First-principles data

compound	symmetry	theory	remark	heat of formation [eV atom⁻¹]
Ba4Pd4Li3AuZn4	R3m, No. 160	DFT (PBEsol)	-	-0.4
V2Ta2Mo3	C2/m	LAK	doubtful: it includes the strain energy of another functional's geometry	-0.1
Fr3HF2	P-3m1, No. 164	PET-MAD-S 1.6+D3(BJ) (machine-learned potential)	-	-1.9
UAu2B2C	I4/mmm, No. 139	N12	-	0.0
Fe4Al3Ge	P4/mmm, No. 123	PET-OMat-S (machine-learned potential)	-	-0.3
ScMnNi4	F-43m, No. 216	DFT-LDA	doubtful: it includes the strain energy of another functional's geometry	-0.2
SrAuBi	P4/nmm, No. 129	TM	doubtful: it includes the strain energy of another functional's geometry	-0.6
Cd3Be2SSe4	R3m	DFT (PBEsol)	-	-0.6
Au3Ge	I4/mmm	PET-OMat-S (machine-learned potential)	-	0.0
In2SnBr4	C2/m, No. 12	PET-OMat-S (machine-learned potential)	-	-0.8
AuCu2Hg	I-4m2, No. 119	DFT-LDA	doubtful: it includes the strain energy of another functional's geometry	0.0
Co2Cu3Al3	Pmmm, No. 47	DFT (PBEsol)	-	-0.2